near-interface O vacancy with 2 N substituted for 2 O beside it, for amorphous SiO2 on amorphous InGaZnO4, a-InGaZnO4 side of interface 1, d = 2.2 Å; HSE (remark: one site in one model; this method missed its lab check); isotropic N-14 hyperfine coupling of the atom with the most spin (charge state +2): 15.8 MHz
interstitial O near the Al2O3/GaN(0001) interface, 0.0 Å into the GaN from interface 2, the N face, (000-1), of GaN against Al2O3, bonded to 3 Ga at charge +2, bonded to 3 Al at charge -2; HSE (remark: one site in one model; this method missed its lab check); isotropic N-14 hyperfine coupling of the atom with the most spin (charge state -1): 37.8 MHz